First-principles data

Calculations on an O atom (bonded to 3 Ga; 2.68 Å from the defect) at an O vacancy (charge +2; the missing O was bonded to 4 Ga; nearest metals Ga at 2.2 Å, Ga at 2.3 Å, Ga at 3.1 Å, Ga at 3.1 Å and Ga at 3.1 Å) in amorphous In-Ga oxide (In:Ga = 1:5) with r²SCAN (remark: not checked against measurements; a learned potential made the glass; includes a lasting rearrangement of the glass; without the cell's charged background, about 0.2 eV higher per unit of positive charge; with the core hole its sign may differ) yield an initial-state contribution to the O 1s binding energy shift from the average over O atoms in the defect-free film of -0.16 eV and an O 1s binding energy shift without final-state effects, relative to the same atom in the absence of the defect of 0.32 eV.

Calculations on INT2 for Si–O cleavage by NH3 in the SiO2 cluster model Si(OSiH3)3-OH in aqueous solution (3 further explicit waters, etchant at 1 mol/L, associative path; at this point: adduct) with ωB97M-V/SMD//B3LYP-D4 yield a Wiberg index of the scissile Si–O bond to the leaving group of 0.66 and a Si–N Wiberg index for the newly created bond of 0.73.

With HSE06-D3(BJ)//r²SCAN+rVV10 with a ωB97M-V cluster correction, we obtain for the etch step (*Ge)GeBr3 + H2O(g) → *GeH + GeBr3(OH)(g) (H2O breaking the last Ge-Ge back bond) on (111)-oriented germanium in which every top surface atom carries one H atom (1.25 nm² supercell) (remark: r2SCAN+rVV10 missed its lab check on barriers; a barrierless path may exist; a lower path may exist; its electronic state is in doubt) a ΔE‡ relative to the adsorbed reactants of 2.58 eV, an energy of the transition state with respect to the infinitely separated reactants of 2.36 eV, a reverse activation energy relative to the adsorbed products of 1.88 eV and an effective barrier (largest energy rise from an earlier to a later state along the pathway, including desorption) of 2.58 eV.

With r²SCAN, we obtain for diffusion of the In_Al-V_Al complex in zinc-blende AlAs in F-43m, cubic (path: the lowest for long-range travel, charge -3) (remark: a rival form or path lies close; not checked against measurements) a lowest eigenvalue of the saddle-point elastic dipole tensor relative to the orientation-averaged ground state (positive for lattice expansion) of -6.4 eV, an intermediate principal component of the activation elastic dipole, saddle point minus orientation-averaged ground state (positive if it expands the crystal) of -2.0 eV and a max. principal value of the migration dipole tensor, transition state minus orientational average of the ground state (> 0 for expansion) of 3.5 eV.

With r²SCAN, we obtain for a Zn atom (bonded to 4 O; 3.97 Å from the defect) at interstitial H (charge -1; as a hydroxyl; nearest metals Ga at 2.5 Å, Zn at 2.7 Å, Ga at 2.8 Å, Zn at 2.9 Å and In at 2.9 Å) in amorphous In-Ga-Zn oxide (In:Ga:Zn = 1:3:6) (remark: such values missed their lab check; a learned potential made the glass; metals trap two of the electrons, and in HSE06 such forms are almost never as stable as charge +1; includes a lasting rearrangement of the glass; the sign means little, as η is near 1) a ⁶⁷Zn quadrupolar coupling constant C_Q of -9.9 MHz and a ηQ of 0.93.

With HSE06, we obtain for a Ge dangling bond (backed by three O) near the interface of GeO2 on Ge(001) (3.7 Å into the amorphous GeO2 from interface 2, total charge 0, reaction: Ge-H + HCl → Ge-Cl + H2) (remark: one path at one site in one model; not checked against measurements) a backward barrier of 2.05 eV.

Calculations on Ru diffusion along the Σ7 (321)[-111] symmetric tilt grain boundary in fcc Rh with r²SCAN (remark: this method missed its lab check) yield a migration energy of the Ru–vacancy pair on Rh sites along [-111] of 1.05 eV, a migration energy of the Ru–vacancy pair on Rh sites along [1-45] of 1.22 eV and an Em of the Ru interstitial/interstitialcy along [-111] of 1.51 eV.

Calculations on the 2H polytype of WSe2 (P63/mmc) with bromine replacing 6.25% of the selenium (2.0×10²¹ dopant atoms per cm³) (bulk layered material, ordered neutral dopants, lattice constants fixed at pristine r2SCAN+rVV10 values, SOC neglected) with HSE06 on r²SCAN+rVV10 geometries (remark: not checked against measurements) yield an EC at 0.25 of K→H minus E_CBM (undoped host) of 0.259 eV, a change on doping in the energy of the conduction valley at 0.25 of the way from K to H relative to the band edge of 0.324 eV, a depth of the K hole valley below the top of the valence band in the undoped host of 0.192 eV and a doping-induced change in the depth of the K valence valley below the VBM of -0.049 eV.